Calculated properties

* rutile WO2: DFT-LDA DOS within ~0.2 eV of E_F 0.238 states/eV per atom
* paraelectric SbSI (Pnma), Te substituting for I, 1 in 8: rev-vdW-DF2 net spin magnetisation per cell 0.998 μ_B, max. atomic spin moment m_s 0.335 μ_B
* Sn3PtSe8 (R-3m): GGA-PBEsol theoretical density 6.358 g/cc, avg. NN distance r_NN 2.596 Å, cell length a 7.629 Å, unit-cell parameter c 18.39 Å, average distance between Se and its 3 nearest neighbours 2.661 Å
* Ge5Si (I-4m2), (100) face, H-capped slab of thickness 4.0 Å: GGA-PBE centre-to-centre vertical distance between the film's highest and lowest atoms other than hydrogen 1.999 Å, closest contact distance among atoms other than hydrogen 2.402 Å
* CdPO3 (R3): SevenNet-0+D3(BJ) (machine-learned potential) heat of formation -1.5 eV per atom
* ordered Si0.5Sn0.5 (R3m): MS2 DOS within ~0.4 eV of E_F 0.110 states/eV per atom
* NbWS2Te2, Ta_Nb center in a sheet, 25% Ta doping: GGA-PBEsol (remark: doubtful) vacuum work function 4.8 eV
* cubic TiC, Hf_Ti center, 1/16 substitution: GGA-PBE substitution energy E_sub 0.2 eV
* AgTlSe (Pnma), (010) face, 4.6 Å thick: DFT-LDA theoretical energy gap 0.8 eV
* CsSrCl3 (Cmcm): PET-MAD-S 1.6 (machine-learned potential) compression modulus 19 GPa
* SrS, (001) film, with a thickness of about 9 Å: DFT-LDA theoretical energy gap 2.3 eV
* BN (Fmm2), sheet, 5 layers thick: rev-vdW-DF2 CBM depth below vacuum 1.8 eV [measured: BN (cubic, F-43m): electron affinity -0.3 eV]
* PdCo2Si6 (P-3m1): MACE-MPA-0 (machine-learned potential) volume 14 Å³/atom
* NiP2, (001) film, with a thickness of about 14 Å: GGA-PBEsol vacuum work function 5.0 eV
* Heusler TiCo2Mn, (110) face, 6.2 Å thick: PW91 net magnetic moment μ 1.1 μB per atom
* PdAl2 (Fm-3m), (311) face, 7.1 Å thick: DFT-LDA (remark: doubtful: it includes the strain energy of another functional's geometry) specific surface energy 1.8 J/m2